1. C-type AlP3O9 in Cc, (001) surface: r2SCAN (remark: may be polar) specific surface energy 1.42 J/m2
2. InAl2F9 in P321, #150: r2SCAN volume per atom 12.2 A^3/atom
3. La3S4 in I4/mmm, #139: r2SCAN r2SCAN resistivity of a square wire of width 8 nm at room temperature, including any spin-orbit correction 55.9 μΩ·cm, Drude relaxation time at room temperature (r2SCAN, with any spin-orbit correction) 14.2 fs, ρph(77 K) from Ziman's formula (r2SCAN, with any SOC correction) 5.81 μΩ·cm, plasma frequency (r2SCAN, with any SOC correction) 3.01 eV, relative increase in electron-phonon resistivity with temperature at room temperature in r²SCAN (spin-orbit correction included, if any) 0.365 % per K, maximum-to-minimum directional resistivity ratio from r2SCAN with any spin-orbit coupling correction 1.95
4. ZrSn(BO3)2 in R-3, #148: r2SCANh (remark: without LO-TO splitting) highest Γ-point phonon frequency 1252 cm^-1